Calculated properties

At the harmonic transition-state theory on optB88-vdW//rev-vdW-DF2 level, the surface reaction CCHCHCHC(C)CHC_ads → CCHC(C)CHCHCC_ads + H_ads on Ru(0001) with 3.9 × 10¹⁴ cm⁻² of preadsorbed O (1.02 nm² cell) (remark: the same calculation in rev-vdW-DF2 missed its lab check on clean surfaces' barriers) shows a log10 of the forward rate constant in s⁻¹ (200 °C) of -3.5, a log10 of the forward rate constant in s⁻¹ (300 °C) of -0.5 and a log10 of the forward rate constant in s⁻¹ (400 °C) of 1.6.
According to harmonic transition-state theory on RPBE//rev-vdW-DF2, the dissociation of adsorbed AlH3 into adsorbed AlH2 and H on Mo(110) has a log10 of the forward rate constant in s⁻¹ (200 °C) of 8.5, a log10 of the forward rate constant in s⁻¹ (300 °C) of 9.2, a log10 of the forward rate constant in s⁻¹ (400 °C) of 9.7, a log10 of the backward rate constant in s⁻¹ (300 °C, per site at unit coverages) of 6.7 and a log10 of the reaction probability per collision from the gas (300 °C) of 0.0.
According to harmonic transition-state theory on rev-vdW-DF2, the reaction cyclo[C(C)CHCHCHCH]* → cyclo[C(C)CCHCHCH]* + H* on Ir(111) (remark: this method missed its lab check on barriers) has a log10 of the forward rate constant in s⁻¹ (200 °C) of 4.6, a log10 of the forward rate constant in s⁻¹ (300 °C) of 6.3, a log10 of the forward rate constant in s⁻¹ (400 °C) of 7.4 and a log10 of the backward rate constant in s⁻¹ (300 °C, per site at unit coverages) of 7.4.
At the harmonic transition-state theory on optB88-vdW//rev-vdW-DF2 level, the dissociation of adsorbed CCHCHCO into adsorbed CCHCHC and O on Rh(211) (remark: the same calculation in rev-vdW-DF2 missed its lab check on barriers) shows a log10 of the forward rate constant in s⁻¹ (200 °C) of 1.6, a log10 of the forward rate constant in s⁻¹ (300 °C) of 3.5, a log10 of the forward rate constant in s⁻¹ (400 °C) of 4.9 and a log10 of the backward rate constant in s⁻¹ (300 °C, per site at unit coverages) of 2.2.